DFT results

## Na2Li4InSb (R-3m), neutral antimony-on-lithium antisite defect (Sb_Li) (next to 3 In, 6 Li, 4 Na and 1 Sb), supercell of 32 atoms
PBEsol results
average DOS within approximately ±0.4 eV of the Fermi level: 0.254 states/eV per atom